First-principles data

Calculations on D019 Ti3Ga (P63/mmc, no. 194) (+0.75% [11-20] uniaxial strain) with GGA-PBEsol yield a strain-induced change in total energy of 0.206 meV per atom and a uniaxial tensile stress (negative in compression) of 0.784 GPa.
With DFT-LDA, we obtain for VWTi2O8 (Pmmm, no. 47) (lattice parameters set to HfWTi2O8 values) a largest local magnetic moment (spin contribution) of 1.218 μB.